Computed values

| crystal | symmetry | system | theory | remark | result |
|---|---|---|---|---|---|
| P21/c monoclinic phase of Hf0.5Zr0.5O2 with Sr dopants at 3.12% of cation sites and charge-neutralizing O vacancies at 1.56% of sites | - | clamped to the polar phase's (001) plane at -3% biaxial strain, in its own lowest orientation, one quasi-random Zr16Hf15SrO63 cell | HSE06 on r2SCAN+rVV10 geometries | not checked against measurements | relative energy (polar Pca2_1 film = 0) -37.4 meV per formula unit |
| non-crystalline In–Ga–Zn oxide with [In]:[Ga]:[Zn] = 1:3:6 | - | In atom (bonded to 4 O at 2.02 to 2.09 Å), defect-free, quenched sample 7 | LAK on r2SCAN geometries | such values missed their lab check, which had only other elements; a learned potential made the glass | QCC C_Q for In-115 -130 MHz |
| gaseous IrCp2 | - | name: bis(cyclopentadienyl)iridium | binary-encounter-Bethe (BEB) theory on G0W0 levels//ωB97X-D3(BJ) | not checked against measurements | Maxwellian-averaged ionization rate coefficient at an electron temperature of 2 eV 4.4e-15 m³/s; Maxwellian-averaged ionization rate coefficient at an electron temperature of 3 eV 1.8e-14 m³/s; Maxwellian-averaged ionization rate coefficient at an electron temperature of 5 eV 7.5e-14 m³/s; Maxwellian-averaged ionization rate coefficient at an electron temperature of 10 eV 2.9e-13 m³/s |
| HfO2 (amorphous, 6.7 surface OH per nm²) | - | C atom (bonded to 3 H and Al; one of 2 alike) of intact adsorbed AlHMe2, coverage 0.84 per nm² | r2SCAN on r2SCAN+rVV10 geometries | one small patch, and a learned potential made the glass | ground-state QTAIM charge of C -0.67 e; Bader charge on core-ionised C, counting the hole's positive charge -1.33 e; Bader electrons gained by the adsorbate upon core-hole creation (overestimates the charge transfer) 0.12; peak-to-peak variation of the initial-state carbon 1s shift among like atoms 0.09 eV |
| cubic Ga7AlAs8 | F-43m | La substitutional on Ga, an ordered alloy, on the 4a site with 4 As neighbours at a mean 2.46 Å | DD-RSH-CAM | - | distance between La and its nearest neighbor As in the 0 charge state 2.77 angstrom; Δr(La) from the lattice site, q = 0 1.10 angstrom |
| gaseous VCl3(NHtBu)⁻ | - | triplet, anion of: (tert-butylamido)trichlorovanadium | ωB97X-D3(BJ) | - | maximum Hirshfeld spin population on a single Cl atom 0.07; NHtBu Hirshfeld spin population 0.02 |
| wurtzite ZnO | - | Cu substitutional on Zn paired with an interstitial Li atom, charge 0, Cs symmetry, local vibrational mode: the highest of 7, mostly of atoms other than the defect's Li | r2SCAN | its lab check passed, but had no case like this | harmonic vibrational frequency 673 1/cm; harmonic vibrational wavenumber after ¹⁶O → ¹⁸O isotopic substitution of one O atom near the defect 655 1/cm |
| vacuum-separated ZrO2 (011) slab containing 8 cation planes and constructed from the non-centrosymmetric orthorhombic structure (space group Pca2_1) | - | polar axis c, with 1 × (Cl⁻ added on the positive face and H⁺ added on the negative face) per 38 Å² cell | r2SCAN on r2SCAN+rVV10 geometries | not checked against measurements; the bare film is only metastable | total-energy change per pair of compensating surface charges, relative to the bare film, with HCl consumed (negative if favored) -3.054 eV |